Calculated properties

ωB97M-V//ωB97X-D3(BJ) predicts that the homogeneous gas reaction in which ReF6 and Al(CH3)3 swap ligands to yield Re(CH3)F5 and Al(CH3)2F (remark: not checked against measurements; strong spin-orbit coupling is left out) has a Δ‡H at 298 K (doublet PES, referenced to separated reactants) of 20.1 kJ/mol.
r2SCAN-D4//ωB97X-D3(BJ) gives vapor-phase SiCl2 insertion into a bond of GeH4 producing GeH3SiHCl2 (remark: the same calculation in ωB97M-V missed its lab check on activation energies) a singlet TS enthalpy relative to isolated reactants (T = 298 K) of 61.4 kJ/mol.
r2SCAN-D4//PBE0-D3(BJ) predicts that the gas-phase reaction Zn(OEt)2 + NH3 → Zn(NH2)(OEt) + EtOH (remark: not checked against measurements; the saddle lies below the separated products; the reactants first form a complex; the barrier from the reactants' complex may be much higher) has a single-step enthalpy barrier at 298 K from separated reactants of -12.3 kJ/mol.
r2SCAN-D4//ωB97X-D3(BJ) predicts that the gas-phase reaction MoO2Br2 + SiH3NHSiH3 → MoO2(N(SiH3)2)Br + HBr (second reactant: a molecular model of an imide bridge; surface modeled: silicon nitride) (remark: not checked against measurements) has a singlet TS enthalpy relative to isolated reactants (T = 298 K) of 56.5 kJ/mol.